{"formula": "Pd2AlCu", "sg": "Pmmm", "case": "3 + 3 superlattice", "xc": "PBEsol", "θD^el [K]": 372.6}
{"formula": "Pd₃Cu₃Co₂", "sg": "Pmmn, No. 59", "case": "m/n superlattice, m = 2, n = 2", "xc": "MACE-MPA-0 (machine-learned potential)", "volume per atom [Å³/atom]": 13.2}
{"formula": "Sc3C", "sg": "R-3m", "xc": "PBEsol", "E_f [eV per atom]": -0.29}
{"formula": "Te2Se", "case": "sheet, two layers, turned 180°, Te over Te", "xc": "HSE12s", "remark": "doubtful", "CBM depth below vacuum [eV]": 5.28}
{"formula": "RhAuCd4", "sg": "P4/mmm", "xc": "r2SCAN-L", "E_f [eV per atom]": -0.11}
{"formula": "ZrGa2-type Al₂Ti", "xc": "HSE06", "mean density of states in a window of roughly ±0.4 eV centred on EF [states/eV per atom]": 0.330}
{"formula": "inverse Heusler Mn2CoGe", "sg": "F-43m", "xc": "r²SCAN", "remark": "doubtful: the run may have ended in a false, metastable or unconverged electronic or spin state", "volume per atom [Å³/atom]": 13.2}
{"formula": "LuLaCa₄Ge₂N₂", "sg": "P4/mmm, No. 123", "case": "m/n superlattice, m = 1, n = 1", "xc": "SevenNet-0 (machine-learned potential)", "volume per atom [Å³/atom]": 22.1}
{"formula": "FeZr₃Hf₃Se₂", "sg": "P6̄2m, No. 189", "case": "m/n superlattice, m = 1, n = 1", "xc": "HSE06", "mean density of states in a window of roughly ±0.4 eV centred on EF [states/eV per atom]": 0.433}
{"formula": "Ni₄BC", "sg": "P3̄m1, No. 164", "case": "m/n superlattice, m = 2, n = 2", "xc": "r²SCAN", "E_f [eV per atom]": 0.10}
{"formula": "Au₂Ti", "sg": "P6/mmm, No. 191", "xc": "SCAN+rVV10", "mean density of states in a window of roughly ±0.4 eV centred on EF [states/eV per atom]": 0.606}
{"formula": "SnAlTi₆", "sg": "P3̄m1, No. 164", "case": "m/n superlattice, m = 2, n = 2", "xc": "HISS+SOC", "mean density of states in a window of roughly ±0.4 eV centred on EF [states/eV per atom]": 0.579}
{"formula": "ordered InSe₀.₅S₀.₅", "sg": "P4/mmm, No. 123", "case": "m/n superlattice, m = 3, n = 3", "xc": "r²SCAN", "crystal density [g cm⁻³]": 5.931, "mean NN distance [angstrom]": 2.819, "lattice parameter a [angstrom]": 4.069, "lattice parameter c [angstrom]": 17.28, "mean separation ⟨d⟩ between selenium and its 6 closest neighbors [angstrom]": 2.908, "mean separation ⟨d⟩ between sulfur and its 6 closest neighbors [angstrom]": 2.849}
{"formula": "Cr4Ga", "sg": "I4/m", "xc": "PET-OMat-S (machine-learned potential)", "E_f [eV per atom]": 0.01}
{"formula": "cubic calcium titanium oxide", "xc": "vdW-DF-cx", "median optical transition energy [eV]": 5.585}
{"formula": "PtIrCaSiGe", "sg": "Pmm2, No. 25", "case": "m/n superlattice, m = 1, n = 1", "xc": "PBEsol", "volume per atom [Å³/atom]": 17.4}